Calculated properties

| compound | system | method | result |
|---|---|---|---|
| two-atom system of uncharged V and Br in free space | most stable electronic state found, plus sign indicates excess positive charge on the Br side | scalar-relativistic r²SCAN | dipole moment at a separation of 2 Å -2.53 D |
| two-atom system of uncharged P and Sc in free space | most stable electronic state found, plus sign indicates excess positive charge on the Sc side | scalar-relativistic r²SCAN | dipole moment at a separation of 1 Å 2.21 D; dipole moment at a separation of 1.1 Å 2.44 D; dipole moment at a separation of 1.2 Å 2.49 D; dipole moment at a separation of 1.3 Å -0.85 D; dipole moment at a separation of 1.4 Å 0.61 D; dipole moment at a separation of 1.5 Å 1.67 D |
| gaseous AsOI | name: iodooxoarsenic | ωB97M-V without VV10//ωB97X-D3(BJ) | electric dipole moment 2.61 D |
| two-atom system of uncharged Be and Ir in free space | most stable electronic state found, plus sign indicates excess positive charge on the Ir side | scalar-relativistic r²SCAN | dipole moment at a separation of 1 Å -1.37 D; dipole moment at a separation of 1.1 Å -0.48 D; dipole moment at a separation of 1.2 Å -0.90 D; dipole moment at a separation of 1.3 Å -0.55 D; dipole moment at a separation of 1.4 Å -0.42 D; dipole moment at a separation of 1.5 Å -0.38 D |
| an isolated pair of neutral Na and Br atoms | lowest electronic state found, positive if the Br end is positive | scalar-relativistic r²SCAN | dipole moment at a separation of 1.8 Å -6.55 D; dipole moment at a separation of 2 Å -7.15 D |
| two-atom system of uncharged Ne and Sr in free space | most stable electronic state found, plus sign indicates excess positive charge on the Sr side | scalar-relativistic r²SCAN | dipole moment at a separation of 1.8 Å -1.39 D; dipole moment at a separation of 2 Å -1.62 D; dipole moment at a separation of 2.2 Å -1.75 D; dipole moment at a separation of 2.4 Å -1.76 D; dipole moment at a separation of 2.6 Å -1.66 D; dipole moment at a separation of 2.8 Å -1.47 D |
| gaseous ZnCl2(py) | py: pyridine | PBE0-D3(BJ) | molecular dipole moment 8.32 D; orbital energy of the HOMO -8.05 eV; calculated HOMO-LUMO energy gap 5.76 eV; E_ZPE 246.1 kJ mol⁻¹; molar entropy under standard conditions of pressure, 298 K 411 J/(mol K); strongest IR band position (harmonic) 433 cm⁻¹ |
| two-atom system of uncharged Na and Cs in free space | most stable electronic state found, plus sign indicates excess positive charge on the Cs side | scalar-relativistic r²SCAN | dipole moment at a separation of 3.25 Å 4.60 D |
| gaseous IrC10H17O, the monomer of Ir2(cod)2(OEt)2 | from the crystal with space group P2/c, 2 formula units per primitive cell | rev-vdW-DF2 | electric dipole moment 2.15 D |
| two-atom system of uncharged Mo and Ag in free space | most stable electronic state found, plus sign indicates excess positive charge on the Ag side | scalar-relativistic r²SCAN | dipole moment at a separation of 2.2 Å -1.31 D; dipole moment at a separation of 2.4 Å -1.31 D |
| two-atom system of uncharged Be and Cl in free space | most stable electronic state found, plus sign indicates excess positive charge on the Cl side | scalar-relativistic r²SCAN | dipole moment at a separation of 0.3 Å 2.96 D; dipole moment at a separation of 0.35 Å -2.77 D; dipole moment at a separation of 0.4 Å -2.40 D; dipole moment at a separation of 0.45 Å -2.09 D; dipole moment at a separation of 0.5 Å -1.84 D; dipole moment at a separation of 0.6 Å -1.54 D |
| two-atom system of uncharged S and Br in free space | most stable electronic state found, plus sign indicates excess positive charge on the Br side | scalar-relativistic r²SCAN | dipole moment at a separation of 0.5 Å 0.48 D; dipole moment at a separation of 0.6 Å 1.08 D; dipole moment at a separation of 0.7 Å 1.49 D; dipole moment at a separation of 0.8 Å 1.59 D; dipole moment at a separation of 0.9 Å 1.20 D; dipole moment at a separation of 1 Å 1.02 D |
| two-atom system of uncharged V and Tc in free space | most stable electronic state found, plus sign indicates excess positive charge on the Tc side | scalar-relativistic r²SCAN | dipole moment at a separation of 1.2 Å -1.51 D; dipole moment at a separation of 1.3 Å -1.04 D; dipole moment at a separation of 1.4 Å -0.81 D; dipole moment at a separation of 1.5 Å -0.67 D; dipole moment at a separation of 1.6 Å -0.57 D |
| gaseous Zn(C9H12N2)(acac)2 (C9H12N2 has SMILES c1cc(N2CCCC2)ccn1) | from the crystal with space group Fdd2, 2 formula units per primitive cell | rev-vdW-DF2 | electric dipole moment 8.35 D; mean Zn-O bond length 2.047 Å; mean Zn-N bond length 2.057 Å |
| gaseous WCl4Br | name: bromotetrachlorotungsten | ωB97M-V without VV10//ωB97X-D3(BJ) | electric dipole moment 0.26 D |
| two-atom system of uncharged N and Zr in free space | most stable electronic state found, plus sign indicates excess positive charge on the Zr side | scalar-relativistic r²SCAN | dipole moment at a separation of 1 Å -2.66 D; dipole moment at a separation of 1.1 Å -1.70 D; dipole moment at a separation of 1.2 Å -0.61 D; dipole moment at a separation of 1.3 Å 0.54 D; dipole moment at a separation of 1.4 Å 1.65 D; dipole moment at a separation of 1.5 Å 2.64 D |
| gaseous In(SiH3) | name: (silyl)indium | ωB97M-V without VV10//ωB97X-D3(BJ) | electric dipole moment 1.85 D |
| gaseous ZnH(NEtMe) | name: (ethylmethylamido)hydridozinc | ωB97M-V without VV10//ωB97X-D3(BJ) | electric dipole moment 0.48 D |
| gaseous [Sn(OH)2]2 | - | PBE0-D3(BJ) | molecular dipole moment 1.14 D; orbital energy of the HOMO -6.61 eV; calculated HOMO-LUMO energy gap 5.44 eV; E_ZPE 143.9 kJ mol⁻¹; molar entropy under standard conditions of pressure, 298 K 420 J/(mol K); strongest IR band position (harmonic) 599 cm⁻¹ |
| gaseous GaMeI2 | name: diiodo(methyl)gallium | ωB97M-V without VV10//ωB97X-D3(BJ) | electric dipole moment 2.12 D |
| gaseous AsH2(tBu) | - | PBE0-D3(BJ) | molecular dipole moment 1.11 D; orbital energy of the HOMO -7.02 eV; calculated HOMO-LUMO energy gap 6.68 eV; E_ZPE 359.8 kJ mol⁻¹; molar entropy under standard conditions of pressure, 298 K 355 J/(mol K); strongest IR band position (harmonic) 2185 cm⁻¹ |
| gaseous RuCp2 | - | PBE0-D3(BJ) | μ 0.00 D; E(HOMO) -6.00 eV; calculated HOMO–LUMO energy gap 5.85 eV; ZPVE 445.9 kJ mol⁻¹; molar entropy in the standard state at 298 K 363 J/(mol K) |
| gaseous TaMeF4 | - | PBE0-D3(BJ) | molecular dipole moment 1.69 D; orbital energy of the HOMO -9.64 eV; calculated HOMO-LUMO energy gap 7.38 eV; E_ZPE 115.8 kJ mol⁻¹; molar entropy under standard conditions of pressure, 298 K 382 J/(mol K); strongest IR band position (harmonic) 713 cm⁻¹ |
| gaseous InH2Me | - | PBE0-D3(BJ) | molecular dipole moment 0.69 D; orbital energy of the HOMO -7.57 eV; calculated HOMO-LUMO energy gap 6.02 eV; E_ZPE 121.9 kJ mol⁻¹; molar entropy under standard conditions of pressure, 298 K 291 J/(mol K); strongest IR band position (harmonic) 1784 cm⁻¹ |